Calculated properties

Calculations on tetragonal CoMnNi3 (I4mm) with HSEsol yield a net magnetization of 1.65 μ_B/atom.
Calculations on Sc2ZrCo3 (P4/mmm) with DFT-HSE06 (remark: doubtful) yield a net magnetization of 0.24 μ_B/atom.
With DFT-PBEsol, we obtain for tetragonal Bi5Eu2In (I4/mmm) (remark: not the ground state) a net magnetization of 1.70 μ_B/atom.
Calculations on cubic IrTi3 (Fm-3m) with DFT-PBEsol (remark: not the ground state) yield a net magnetization of 0.14 μ_B/atom.